Computed values

crystal  system  method  remark  transition level above valence band of Si (0/-1) [eV]
interstitial H near the interface of SiO2 on Si(110)  5.2 Å into the amorphous SiO2 from interface 2, bonded to 1 O at charge +1, bonded to 1 Si at charge -1  DFT (r2SCAN)  one site in one model; a metastable level in HSE06; a lower state of another sort isn't counted; its depth differs with its charge; the same calculation in HSE06 missed its lab check  0.34